First-principles data

Formula	Space group	System	Method	Remark	Result
Ir	Fm-3m, no. 225	free-standing 0.68 nm thick (110) film, 5 atomic layers, with 9.5 O atoms/nm² adsorbed in an ordered layer on the top face	r2SCAN	this method missed its lab check on elements' work functions	average work function of the top and bottom surfaces 6.12 eV
Rh	Fm-3m, no. 225	free-standing 1.14 nm thick (100) film, 6 atomic layers, with 6.9 F atoms/nm² adsorbed in an ordered layer on the top face	r2SCAN	this method missed its lab check on elements' work functions	average work function of the top and bottom surfaces 5.81 eV
CH3CH(CH2)CH3 on NiAl(110) with mixed Al/Ni termination	-	0.94 nm² cell	rev-vdW-DF2	the surface itself rearranges; a forced packing, past saturation	eΦ at an adsorbate coverage of 6.4 per nm² 3.89 eV; average net Bader charge on each adsorbate at 6.4 nm^-2 -0.64 e
an adlayer of atomic H on Si-terminated TaSi2(10-12)	-	1.53 nm² cell	rev-vdW-DF2	-	eΦ at an adsorbate coverage of 0.7 per nm² 4.87 eV; average net Bader charge on each adsorbate at 0.7 nm^-2 -0.58 e; eΦ at an adsorbate coverage of 2.0 per nm² 4.69 eV; average net Bader charge on each adsorbate at 2.0 nm^-2 -0.58 e; eΦ at an adsorbate coverage of 3.9 per nm² 4.48 eV; average net Bader charge on each adsorbate at 3.9 nm^-2 -0.59 e